Relaxed structures from a DFT study of these cases:
- C on O's site with added H near the interface of amorphous HfO2 on amorphous In3GaZn2O8
- C on O's site near the interface of amorphous HfO2 on amorphous In3GaZn2O8

They can include metastable forms and reference structures, such as a clean host or a free molecule. Learned potentials proposed many of the starting structures, and made any amorphous part.

A periodic cell (CGa10HHf40In30O159Zn20, net moment 1 μB), relaxed in r2SCAN:
261
Lattice="11 0 0 0 11 0 0 0 26.6804" pbc="T T T"
O 4.339 5.739 0.325
In 1.718 9.249 0.262
O 5.061 0.006 0.51
Ga 0.832 4.082 0.741
O 3.469 8.258 0.721
O 10.499 5.389 0.907
In 9.617 1.834 0.953
Zn 5.062 1.872 1.083
O 0.397 7.781 1.122
O 6.996 5.294 1.426
Zn 6.895 7.383 1.421
O 7.406 9.654 1.476
O 8.843 7.335 1.576
In 9.601 9.384 1.79
O 0.574 2.611 1.91
O 0.688 10.211 1.895
In 1.869 0.952 1.988
O 1.934 5.05 1.978
In 4.856 9.503 1.957
In 3.65 6.502 2.108
Zn 7.21 0.414 2.284
In 8.874 5.256 2.338
O 3.562 2.155 2.413
Ga 0.723 6.451 2.404
O 9.221 0.401 2.477
O 6.417 2.268 2.515
Zn 5.922 4.113 2.462
O 9.13 3.19 2.759
O 5.377 7.604 2.755
O 3.118 10.406 2.926
Zn 3.02 3.794 3.289
O 2.105 7.337 3.29
O 4.591 5.016 3.464
O 5.775 10.702 3.54
O 10.495 5.914 3.662
In 1.522 9.246 3.695
Zn 4.236 0.853 3.826
O 10.249 9.078 3.882
Zn 7.74 2.432 3.981
In 10.985 3.377 3.98
O 0.681 1.262 4.244
O 7.873 5.61 4.236
In 9.929 0.118 4.508
In 5.759 6.575 4.663
In 9.225 7.365 4.67
O 1.849 3.935 4.783
O 7.271 8.092 4.864
O 7.993 0.685 4.953
In 6.629 9.939 5.325
O 3.486 1.339 5.48
O 9.772 3.642 5.628
O 7.032 3.089 5.69
O 3.825 6.91 5.661
O 1.836 9.304 5.748
Ga 8.066 4.645 5.859
In 1.528 1.144 6.21
In 2.603 5.258 6.21
O 4.729 9.707 6.321
O 6.301 5.512 6.371
O 10.648 0.028 6.502
Ga 3.341 8.466 6.51
O 9.881 7.928 6.551
Ga 4.243 0.408 6.897
Zn 5.482 3.587 6.888
In 7.608 1.418 6.979
Zn 0.307 9.157 6.966
O 7.439 10.341 7.216
O 5.546 1.567 7.418
O 8.811 5.304 7.443
O 0.993 5.538 7.439
O 3.809 4.242 7.512
In 10.572 3.973 7.648
O 2.716 0.29 7.892
O 0.846 2.251 7.893
Ga 9.135 7.041 7.941
O 9.073 2.32 8.08
Zn 6.343 6.057 8.186
O 2.827 8.089 8.244
In 10.307 0.567 8.54
O 6.319 4.081 8.81
O 7.529 7.534 8.758
O 0.48 9.75 8.841
Zn 1.456 6.727 8.942
In 7.011 9.64 9.104
Zn 2.135 1.911 9.314
O 10.414 7.02 9.278
Zn 5.409 1.284 9.429
In 2.618 9.774 9.518
In 4.288 4.457 9.575
O 4.96 10.35 9.599
O 7.277 1.197 9.696
In 8.013 3.366 9.746
O 9.038 10.014 9.724
O 10.054 4.25 9.775
O 5.268 6.418 9.848
O 3.979 2.426 9.864
O 2.62 5.679 10.208
Ga 10.502 8.793 10.249
O 10.458 1.167 10.494
O 2.308 0.438 10.73
O 1.331 8.048 10.703
Ga 9.801 5.905 10.777
In 7 7.021 11.044
O 1.654 2.966 11.141
In 3.758 7.181 11.127
In 8.543 0.554 11.229
O 8.027 5.236 11.194
O 6.627 9.054 11.184
O 9.163 7.656 11.329
In 10.626 3.015 11.535
O 3.537 9.138 11.634
Ga 5.14 10.111 11.571
O 8.554 2.671 11.713
Zn 0.764 0.374 11.847
In 3.522 1.921 11.902
O 3.983 4.118 12.021
In 1.989 4.811 12.073
O 10.787 9.699 12.076
O 5.397 0.879 12.214
O 10.867 5.245 12.177
O 5.364 6.723 12.579
In 1.345 8.372 12.787
H 5.987 2.853 12.91
Zn 8.13 4.135 12.964
O 8.058 10.709 13.03
O 10.832 1.518 13.146
In 9.12 8.801 13.092
O 2.528 6.589 13.223
Ga 4.964 5.03 13.28
C 6.349 3.685 13.513
O 2.612 1.006 13.568
O 5.227 9.862 13.691
O 10.71 7.53 13.887
O 1.251 3.937 13.953
Zn 5.861 8.035 13.986
O 7.718 7.692 14.055
Hf 6.375 0.434 14.216
Zn 3.392 10.381 14.331
O 9.265 4.621 14.425
Hf 0.023 5.62 14.386
Zn 9.785 0.735 14.668
Hf 1.189 2.05 14.686
O 2.243 8.79 14.683
O 4.33 5.316 15.029
O 5.191 1.934 15.109
O 8.089 0.447 15.394
Hf 3.138 7.007 15.351
O 0.483 10.955 15.38
Zn 8.329 6.74 15.555
O 10.434 2.434 15.667
O 4.896 7.992 15.678
Hf 5.794 3.901 15.782
O 1.511 5.91 15.866
O 2.469 2.396 16.235
O 5.873 10.785 16.19
O 6.973 5.446 16.32
O 10.022 5.983 16.269
O 3.121 10.733 16.288
O 7.483 2.815 16.397
Hf 9.258 3.88 16.423
Hf 1.363 9.754 16.663
Hf 4.341 1.206 16.864
O 7.644 7.948 17.038
Hf 5.816 8.951 17.202
Hf 7.789 0.933 17.319
O 4.699 3.41 17.342
O 2.511 7.846 17.296
O 10.807 8.314 17.376
O 0.125 4.117 17.599
Hf 0.652 6.445 17.672
O 9.48 10.697 17.662
Hf 1.996 3.327 17.917
O 8.622 4.666 18.209
O 5.949 1.282 18.333
O 9.239 2.087 18.262
Hf 7.083 6.033 18.315
Hf 9.041 8.821 18.332
O 5.306 7.402 18.421
O 4.49 9.921 18.522
O 7.228 10.028 18.528
O 1.294 10.688 18.471
O 3.368 1.912 18.681
O 2.188 5.186 18.726
O 0.891 2.142 19.131
Hf 10.482 0.571 19.235
O 5.98 4.836 19.32
Hf 10.039 3.685 19.436
Hf 3.596 8.158 19.355
Hf 5.252 3.015 19.452
O 10.675 5.883 19.505
O 8.336 7.195 19.48
O 1.478 7.724 19.733
O 10.009 9.49 19.999
Hf 5.907 10.711 20.041
Hf 2.504 0.681 20.084
O 6.833 2.462 20.516
Hf 1.522 5.786 20.644
O 4.521 1.048 20.73
O 9.824 1.948 20.715
O 8.709 4.513 20.731
O 3.619 6.597 20.657
O 2.72 9.711 20.727
O 5.092 9.052 20.913
O 0.641 0.188 21.006
O 0.483 4 21.037
O 4.285 3.703 21.135
Hf 9.289 6.359 21.134
Hf 0.703 9.08 21.191
O 7.341 10.679 21.389
O 2.3 1.933 21.712
O 0.096 6.987 21.883
Hf 7.495 3.499 22.011
Hf 0.318 2.15 22.083
O 8.029 7.622 22.091
Hf 4.392 5.504 22.212
O 6.405 5.214 22.381
O 2.255 5.642 22.537
Hf 4.15 2.156 22.648
Hf 3.907 9.138 22.585
Hf 8.207 9.536 22.666
O 1.962 8.567 22.818
O 10.222 9.408 22.796
O 4.189 0.036 23.112
O 8.848 5.365 23.082
O 6.187 2.368 23.258
O 8.899 2.613 23.285
O 4.802 7.372 23.275
O 4.031 4.06 23.62
O 0.604 0.675 23.726
O 0.437 3.255 23.815
Hf 7.254 6.595 23.802
Hf 1.346 6.872 23.826
O 7.269 8.655 24.264
O 8.614 10.924 24.255
Hf 9.725 4.206 24.544
O 3.213 1.842 24.556
Hf 7.521 1.707 24.683
Hf 10.505 10.252 24.693
O 6.129 0.191 24.92
O 10.927 5.911 24.903
O 3.742 9.2 24.856
O 5.754 5.791 24.997
O 2.798 6.305 25.051
O 0.58 8.505 25.238
Hf 4.121 0.121 25.259
Hf 1.173 1.895 25.271
O 8.046 3.511 25.497
O 8.398 6.27 25.49
Hf 3.861 4.31 25.593
Hf 4.482 7.381 25.59
Hf 7.275 9.893 26.078
O 10.838 0.57 26.202
O 10.598 3.123 26.197
O 9.283 9.151 26.218
O 5.293 3.139 26.347
O 2.169 3.509 26.283
Zn 6.756 4.685 26.303
Hf 10.023 7.112 26.354
O 2.379 0.311 26.505
O 7.923 0.963 26.642
O 6.038 8.287 26.556

A periodic cell (CGa10HHf40In30O159Zn20, net moment 1 μB), relaxed in r2SCAN:
261
Lattice="11 0 0 0 11 0 0 0 26.6804" pbc="T T T"
O 4.338 5.744 0.332
In 1.723 9.253 0.261
O 5.066 0.008 0.517
Ga 0.836 4.087 0.748
O 3.467 8.259 0.738
In 9.622 1.838 0.947
O 10.508 5.4 0.912
Zn 5.06 1.876 1.069
O 0.395 7.792 1.134
O 6.999 5.297 1.428
Zn 6.899 7.386 1.419
O 7.41 9.651 1.48
O 8.846 7.337 1.588
In 9.608 9.386 1.785
O 0.576 2.621 1.917
O 0.697 10.22 1.9
In 1.875 0.963 1.984
O 1.939 5.054 1.988
In 4.87 9.502 1.961
In 3.655 6.506 2.118
Zn 7.212 0.419 2.263
In 8.879 5.263 2.334
O 3.566 2.17 2.407
Zn 5.908 4.117 2.444
Ga 0.727 6.455 2.407
O 9.228 0.406 2.467
O 6.411 2.271 2.506
O 9.14 3.201 2.763
O 5.388 7.605 2.766
O 3.134 10.417 2.921
Zn 3.02 3.801 3.299
O 2.107 7.337 3.303
O 4.597 5.019 3.473
O 5.794 10.705 3.548
O 10.508 5.899 3.671
In 1.541 9.253 3.685
Zn 4.261 0.868 3.799
Zn 7.741 2.445 3.945
O 10.262 9.081 3.876
In 10.989 3.396 3.99
O 0.698 1.278 4.234
O 7.894 5.627 4.239
In 9.957 0.125 4.483
In 5.775 6.582 4.667
In 9.243 7.374 4.667
O 1.854 3.941 4.801
O 8.014 0.688 4.923
O 7.291 8.1 4.889
In 6.655 9.948 5.337
O 3.495 1.355 5.452
O 7.039 3.119 5.65
O 9.777 3.603 5.662
O 3.839 6.914 5.658
O 1.864 9.338 5.738
Ga 8.088 4.662 5.856
In 1.543 1.154 6.195
In 2.62 5.266 6.224
O 4.753 9.71 6.313
O 6.329 5.534 6.382
O 10.661 0.041 6.486
O 9.917 7.938 6.542
Ga 3.358 8.474 6.499
Ga 4.258 0.416 6.844
In 7.661 1.461 6.886
Zn 5.511 3.629 6.886
Zn 0.339 9.168 6.957
O 7.441 10.4 7.249
O 5.587 1.575 7.352
O 8.847 5.318 7.431
O 3.83 4.248 7.523
O 1.027 5.542 7.474
In 10.592 3.982 7.668
O 2.764 0.305 7.894
O 0.859 2.253 7.881
Ga 9.188 7.047 7.938
O 9.014 2.271 8.168
Zn 6.391 6.074 8.207
O 2.847 8.102 8.228
In 10.344 0.579 8.527
O 6.35 4.1 8.795
O 7.583 7.552 8.753
O 0.499 9.761 8.83
Zn 1.519 6.723 8.987
In 7.055 9.611 9.126
Zn 5.397 1.261 9.276
Zn 2.19 1.908 9.283
O 10.456 7.039 9.282
In 2.652 9.749 9.539
In 4.333 4.478 9.587
O 5.049 10.352 9.639
O 9.049 10.091 9.725
In 8.02 3.395 9.808
O 10.094 4.265 9.758
O 4.029 2.438 9.856
O 5.33 6.444 9.88
O 7.109 1.382 10.133
Ga 10.536 8.81 10.244
O 2.69 5.693 10.266
O 10.587 1.203 10.461
O 2.392 0.447 10.718
O 1.378 8.09 10.687
Ga 9.844 5.912 10.776
O 1.747 3.034 11.125
In 7.053 7.031 11.093
O 8.069 5.24 11.168
In 3.852 7.146 11.246
In 8.719 0.593 11.279
O 9.201 7.673 11.325
O 6.725 9.083 11.251
H 6.163 1.379 11.435
In 10.732 3.063 11.526
O 3.617 9.134 11.632
Ga 5.212 10.097 11.61
O 8.713 2.709 11.733
Zn 0.854 0.369 11.841
In 3.515 1.992 11.896
O 10.818 9.716 12.042
O 5.519 1.01 12.135
O 4.12 4.122 12.075
In 2.098 4.825 12.166
O 10.94 5.272 12.16
O 5.485 6.704 12.642
In 1.342 8.356 12.78
Zn 7.986 4.051 12.924
O 10.891 1.505 13.097
In 9.143 8.831 13.094
O 8.244 10.808 13.112
O 2.628 6.644 13.179
Ga 5.24 4.931 13.319
O 2.639 1.038 13.543
O 5.285 10.095 13.646
C 6.404 3.411 13.809
O 10.711 7.513 13.861
O 1.239 3.933 13.96
Zn 5.886 8.205 13.959
O 7.722 7.773 14.07
Hf 6.367 0.783 14.339
Zn 3.404 10.402 14.33
O 9.142 4.668 14.388
Hf 10.95 5.591 14.366
Zn 9.724 0.707 14.532
O 2.24 8.795 14.647
Hf 1.135 2.025 14.706
O 4.349 5.324 15.001
O 4.924 1.881 15.307
Hf 3.158 7.011 15.322
O 8.058 0.638 15.421
O 0.426 10.953 15.36
Zn 8.252 6.698 15.517
O 10.352 2.481 15.576
O 4.889 8.074 15.622
O 1.481 5.953 15.795
Hf 5.66 3.863 15.881
O 9.979 5.959 16.248
O 5.918 10.831 16.246
O 2.335 2.249 16.312
O 6.919 5.43 16.334
O 3.095 10.627 16.282
Hf 9.176 3.88 16.409
O 7.353 2.841 16.563
Hf 1.303 9.736 16.657
Hf 4.237 1.069 17.012
O 7.622 7.948 17.036
Hf 5.811 8.97 17.19
O 2.493 7.842 17.284
Hf 7.742 0.942 17.376
O 4.428 3.446 17.439
O 10.779 8.295 17.369
O 0.134 4.119 17.57
Hf 0.628 6.406 17.628
O 9.445 10.697 17.67
Hf 2.043 3.319 17.935
O 9.243 2.1 18.246
O 8.623 4.688 18.208
Hf 7.066 6.037 18.302
Hf 9.022 8.817 18.337
O 5.906 1.288 18.407
O 5.272 7.43 18.402
O 4.459 9.975 18.505
O 1.263 10.687 18.465
O 7.203 10.023 18.564
O 2.15 5.223 18.718
O 3.321 1.86 18.767
Hf 10.472 0.585 19.225
O 0.875 2.164 19.156
O 5.951 4.834 19.284
Hf 3.564 8.175 19.335
Hf 10.05 3.698 19.415
Hf 5.201 3.029 19.475
O 10.659 5.896 19.499
O 8.311 7.201 19.485
O 1.462 7.748 19.749
O 9.988 9.488 20.004
Hf 5.888 10.727 20.07
Hf 2.466 0.679 20.162
O 6.798 2.494 20.541
Hf 1.504 5.805 20.63
O 3.607 6.617 20.646
O 9.795 1.962 20.706
O 8.703 4.515 20.723
O 2.695 9.714 20.746
O 4.498 1.051 20.79
O 5.063 9.063 20.906
O 0.598 0.195 21.025
O 0.462 4.018 21.049
O 4.235 3.718 21.141
Hf 9.274 6.36 21.12
Hf 0.673 9.079 21.198
O 7.317 10.697 21.422
O 2.268 1.94 21.767
O 0.076 6.996 21.886
Hf 7.498 3.513 22.017
Hf 0.273 2.171 22.09
O 8.019 7.625 22.098
Hf 4.374 5.522 22.205
O 6.389 5.222 22.375
O 2.247 5.657 22.53
Hf 3.886 9.141 22.587
Hf 4.139 2.168 22.666
Hf 8.193 9.537 22.676
O 1.943 8.576 22.833
O 10.206 9.409 22.812
O 4.166 0.035 23.134
O 8.831 5.357 23.085
O 6.183 2.384 23.276
O 8.911 2.609 23.289
O 4.783 7.381 23.278
O 4.025 4.079 23.624
O 0.586 0.686 23.735
O 0.433 3.27 23.826
Hf 7.249 6.594 23.801
Hf 1.341 6.875 23.825
O 7.257 8.655 24.274
O 8.604 10.922 24.272
Hf 9.721 4.214 24.549
O 3.216 1.856 24.576
Hf 7.517 1.712 24.685
Hf 10.5 10.257 24.699
O 6.123 0.196 24.924
O 10.92 5.918 24.905
O 3.723 9.201 24.876
O 5.751 5.802 25.001
O 2.791 6.308 25.058
Hf 4.116 0.123 25.265
Hf 1.168 1.904 25.271
O 0.572 8.508 25.25
O 8.045 3.513 25.502
O 8.397 6.275 25.496
Hf 3.856 4.317 25.595
Hf 4.474 7.385 25.596
Hf 7.269 9.897 26.08
O 10.837 0.576 26.212
O 10.597 3.132 26.205
O 9.278 9.153 26.225
O 2.167 3.516 26.288
Zn 6.756 4.694 26.3
O 5.296 3.155 26.352
Hf 10.025 7.119 26.354
O 2.378 0.317 26.512
O 6.029 8.295 26.568
O 7.914 0.968 26.654

A periodic cell (CGa10HHf40In30O159Zn20, net moment 1 μB), relaxed in r2SCAN:
261
Lattice="11 0 0 0 11 0 0 0 26.6804" pbc="T T T"
O 4.342 5.741 0.33
In 1.724 9.247 0.253
O 5.067 0.004 0.516
Ga 0.832 4.083 0.739
O 3.467 8.256 0.741
O 10.505 5.394 0.909
In 9.624 1.829 0.953
Zn 5.079 1.871 1.075
O 0.403 7.786 1.126
O 7.006 5.298 1.43
Zn 6.909 7.387 1.416
O 7.42 9.648 1.478
O 8.854 7.338 1.584
In 9.617 9.388 1.794
O 0.588 2.609 1.909
O 0.708 10.209 1.902
In 1.887 0.949 1.979
O 1.945 5.054 1.967
In 4.874 9.501 1.958
In 3.664 6.505 2.117
Zn 7.224 0.419 2.256
In 8.886 5.261 2.339
O 3.579 2.15 2.405
Ga 0.736 6.453 2.396
O 9.238 0.404 2.484
O 6.426 2.272 2.517
Zn 5.929 4.115 2.459
O 9.146 3.194 2.765
O 5.397 7.603 2.759
O 3.142 10.409 2.932
Zn 3.033 3.791 3.257
O 2.114 7.321 3.313
O 4.604 5.015 3.473
O 5.806 10.708 3.535
O 10.515 5.921 3.66
In 1.552 9.244 3.695
Zn 4.264 0.855 3.82
O 10.283 9.089 3.887
Zn 7.76 2.414 3.966
In 0 3.378 3.965
O 7.906 5.621 4.239
O 0.715 1.279 4.253
In 9.971 0.125 4.516
O 1.86 3.95 4.749
In 5.809 6.584 4.652
In 9.264 7.377 4.67
O 7.314 8.105 4.861
O 8.037 0.693 4.964
In 6.672 9.953 5.316
O 3.548 1.359 5.483
O 9.843 3.703 5.646
O 3.875 6.945 5.635
O 7.11 3.093 5.68
O 1.893 9.323 5.747
Ga 8.13 4.66 5.86
In 2.604 5.328 6.104
In 1.589 1.179 6.212
O 4.781 9.739 6.329
O 6.346 5.524 6.362
O 10.716 0.046 6.509
O 9.95 7.94 6.544
Ga 3.402 8.494 6.506
Zn 5.538 3.588 6.773
Ga 4.307 0.44 6.91
In 7.654 1.419 7
Zn 0.374 9.17 6.972
O 7.482 10.346 7.206
O 3.813 4.183 7.314
O 5.593 1.605 7.454
O 8.846 5.34 7.46
O 1.102 5.559 7.477
In 10.649 4.008 7.649
O 2.788 0.341 7.918
O 0.927 2.288 7.905
Ga 9.194 7.086 7.947
O 9.136 2.336 8.069
Zn 6.493 6.078 8.176
O 2.919 8.087 8.238
In 10.394 0.578 8.541
O 6.367 4.09 8.73
O 7.589 7.594 8.761
O 0.581 9.751 8.843
Zn 1.548 6.739 8.994
In 7.066 9.73 9.126
Zn 2.239 1.94 9.319
In 4.298 4.566 9.275
O 10.472 7.034 9.279
Zn 5.452 1.375 9.494
In 2.73 9.764 9.524
O 5.003 10.424 9.637
O 7.334 1.13 9.663
In 8.077 3.398 9.684
O 9.129 10.021 9.706
O 10.143 4.263 9.754
O 5.329 6.428 9.84
O 4.078 2.6 9.994
Ga 10.581 8.797 10.23
O 2.745 5.608 10.277
O 10.556 1.182 10.479
O 2.355 0.447 10.701
O 1.43 7.995 10.675
Ga 9.849 5.902 10.768
In 7.077 7.071 11.026
O 8.06 5.241 11.106
In 8.633 0.559 11.223
O 1.754 2.975 11.219
In 3.858 7.148 11.217
O 6.711 9.121 11.214
O 9.212 7.65 11.327
In 10.686 3.032 11.522
O 8.605 2.678 11.613
H 4.671 3.814 11.594
O 3.628 9.136 11.625
Ga 5.211 10.161 11.619
Zn 0.812 0.354 11.866
In 3.468 1.793 11.964
O 10.886 9.655 12.034
O 5.428 0.991 12.181
In 2.069 4.795 12.163
O 10.922 5.224 12.159
O 4.145 4.037 12.376
O 5.508 6.738 12.617
In 1.375 8.299 12.767
Zn 7.974 4.039 12.854
O 10.823 1.527 13.096
In 9.182 8.8 13.089
O 8.297 10.762 13.081
O 2.665 6.589 13.156
Ga 5.357 5.086 13.482
O 2.507 0.9 13.579
O 5.272 10.046 13.688
O 10.729 7.467 13.845
C 6.435 3.49 13.868
O 1.238 3.905 13.98
Zn 5.916 8.222 13.975
O 7.742 7.759 14.07
Hf 6.267 0.809 14.263
O 9.143 4.612 14.365
Hf 10.938 5.549 14.369
Zn 3.399 10.328 14.353
Zn 9.656 0.674 14.498
Hf 1.072 1.994 14.725
O 2.216 8.746 14.656
O 4.351 5.35 15.068
O 4.886 1.897 15.293
O 7.972 0.708 15.36
Hf 3.136 7.013 15.375
O 0.352 10.915 15.359
Zn 8.253 6.707 15.533
O 10.313 2.448 15.605
O 4.881 8.064 15.628
O 1.465 5.926 15.804
Hf 5.651 3.853 15.944
O 9.957 5.937 16.235
O 2.296 2.213 16.313
O 6.917 5.43 16.335
O 3.053 10.598 16.291
O 5.877 10.832 16.25
Hf 9.146 3.867 16.407
O 7.315 2.85 16.622
Hf 1.25 9.727 16.66
Hf 4.201 1.046 17.004
O 7.602 7.945 17.039
Hf 5.788 8.971 17.195
Hf 7.701 0.925 17.339
O 2.474 7.821 17.296
O 4.355 3.437 17.449
O 10.752 8.272 17.371
O 0.112 4.109 17.566
Hf 0.602 6.379 17.63
O 9.41 10.688 17.646
Hf 2.026 3.301 17.93
O 9.211 2.086 18.246
O 8.614 4.694 18.205
Hf 7.053 6.037 18.305
Hf 8.998 8.813 18.339
O 5.874 1.28 18.403
O 5.256 7.425 18.408
O 4.434 9.967 18.507
O 1.218 10.678 18.461
O 7.178 10.018 18.564
O 2.122 5.207 18.722
O 3.291 1.827 18.761
Hf 10.434 0.582 19.218
O 0.848 2.157 19.16
O 5.928 4.806 19.24
Hf 3.548 8.168 19.344
Hf 10.025 3.687 19.412
Hf 5.17 3.009 19.477
O 10.639 5.888 19.502
O 8.294 7.197 19.491
O 1.445 7.74 19.758
O 9.963 9.49 20.002
Hf 5.866 10.725 20.069
Hf 2.434 0.673 20.168
O 6.769 2.483 20.545
Hf 1.486 5.796 20.634
O 3.593 6.605 20.647
O 9.765 1.958 20.707
O 8.675 4.51 20.716
O 2.671 9.712 20.748
O 4.474 1.048 20.791
O 5.038 9.057 20.904
O 0.567 0.192 21.024
O 4.215 3.715 21.141
O 0.433 4.012 21.054
Hf 9.26 6.35 21.122
Hf 0.651 9.075 21.2
O 7.292 10.687 21.424
O 2.247 1.935 21.772
O 0.06 6.989 21.89
Hf 7.484 3.501 22.014
Hf 0.247 2.166 22.09
O 8.008 7.62 22.099
Hf 4.36 5.517 22.21
O 6.377 5.215 22.369
O 2.232 5.648 22.533
Hf 3.869 9.137 22.59
Hf 4.123 2.162 22.665
Hf 8.177 9.533 22.678
O 1.927 8.572 22.833
O 10.19 9.403 22.812
O 4.159 0.029 23.135
O 8.822 5.349 23.083
O 6.17 2.378 23.28
O 8.901 2.601 23.289
O 4.767 7.378 23.278
O 4.015 4.072 23.627
O 0.573 0.679 23.735
O 0.422 3.263 23.827
Hf 7.243 6.587 23.8
Hf 1.332 6.869 23.827
O 7.247 8.647 24.276
O 8.593 10.917 24.276
O 3.206 1.847 24.574
Hf 9.713 4.209 24.55
Hf 7.507 1.71 24.688
Hf 10.49 10.25 24.699
O 6.118 0.191 24.925
O 10.913 5.91 24.906
O 3.711 9.197 24.88
O 5.744 5.797 24.997
O 2.785 6.306 25.061
O 0.565 8.502 25.247
Hf 4.112 0.119 25.266
Hf 1.16 1.897 25.267
O 8.036 3.512 25.5
O 8.391 6.273 25.494
Hf 3.854 4.313 25.597
Hf 4.471 7.382 25.595
Hf 7.267 9.893 26.081
O 10.834 0.567 26.213
O 10.589 3.124 26.205
O 9.275 9.15 26.224
O 2.162 3.51 26.28
Zn 6.75 4.694 26.305
O 5.294 3.148 26.352
Hf 10.02 7.117 26.355
O 2.377 0.312 26.514
O 6.024 8.294 26.57
O 7.909 0.967 26.661
